Simulation summary

HSE06 gives GaZnTaSi (space group I-4m2) a DOS within ~0.2 eV of E_F of 0.313 states/eV per atom, a Fermi-surface average of v_F of 4.897 10⁵ m/s, a G_VRH of 90.51 GPa, an E_VRH of 225.4 GPa, a c11 of 260.9 GPa and a c12 of 145.6 GPa.

PET-OMAD-S (machine-learned potential) predicts that Sn3Pt4Ti4Si (space group P-43m) has a formation energy per atom of -0.88 eV per atom.

PBEsol gives TaCrBa2SO5 (space group I4mm) (remark: not the ground state) an atomic volume of 14.4 Å³/atom.

r2SCAN+D3(BJ)-ATM gives R-Nb2O5 (space group C2/m) (remark: without LO-TO splitting) an ω_max(Γ) of 830 cm⁻¹. In experiments on it, the highest zone-centre phonon is 995 cm⁻¹ (N, 298 K).

r2SCAN+D3(BJ) gives Ga2Cu4Zr3 (space group P-62m) a DOS within ~0.2 eV of E_F of 0.533 states/eV per atom.

r2SCAN predicts that La2PdCuGe2 (space group P-6m2) (at 1.5 GPa) has a lattice parameter a of 4.294 Å, a cell parameter along the c axis of 8.380 Å, a density of 7.359 g/cc, a mean nearest-neighbour distance of 2.734 Å, a shortest Pd–neighbor distance in the first coordination shell of 2.479 Å and a maximum distance from Pd to its first-shell neighbors of 2.479 Å.

PBEsol gives double perovskite TaErBa2O6 a net spin moment of 0.30 μB/atom.

HSE06 gives Zn3Mg2Se5 (space group I4/mmm) (remark: doubtful) a theoretical min. direct gap of 1.253 eV.

PET-OMat-S (machine-learned potential) predicts that YTi2Rh3 (space group P4/mmm) has a c44 of 43.34 GPa, a Poisson's ratio (Voigt–Reuss–Hill average) of 0.349, a longitudinal sound velocity v_l (polycrystalline) of 4.968 km s⁻¹, an isotropic aggregate V_S of 2.389 km s⁻¹ and a θ_D^el of 312.8 K.

r2SCAN predicts that AuMgAs (space group P6_3mc) has a formation energy per atom of -0.39 eV per atom.

SOGGA gives LaBaTe2 (space group R-3m) a wavenumber of the lowest-lying optical phonon at the Brillouin zone centre (negative if imaginary) of 88.34 cm⁻¹.

r2SCAN predicts that B2NP (space group P3m1) (+3% biaxial strain in the (11-20) plane) has an atomic volume of 9.2 Å³/atom.

r2SCAN+D3(BJ) predicts that Ga2Te2Se (space group Cm) has a density of 5.281 g/cc, a mean nearest-neighbour distance of 2.537 Å, a lattice parameter a of 14.62 Å, a lattice parameter b of 3.914 Å, a cell parameter along the c axis of 10.54 Å and a β (conventional cell) of 99.05 deg.

r2SCAN+rVV10 gives ZnPb2O2Cl2 (space group C2/m) a mean interatomic distance between chlorine and its 2 nearest neighbouring atoms of 2.685 Å.

HSE06 predicts that Ga3La2Ca (space group P4/mmm) has a wavenumber of the lowest-lying optical phonon at the Brillouin zone centre (negative if imaginary) of 58.67 cm⁻¹.

PET-MAD-S 1.6 (machine-learned potential) gives CaZnSbH (space group R-3m) a G_VRH of 31.74 GPa, an E_VRH of 77.22 GPa, a c11 of 96.11 GPa, a c12 of 25.24 GPa, a c13 of 21.00 GPa and a c33 of 83.26 GPa.